DFT results

compound	space group	functional	lowest zone-center optical phonon frequency (negative if imaginary) [cm⁻¹]
Hg2CdSTe2	Imm2	PBE	20.08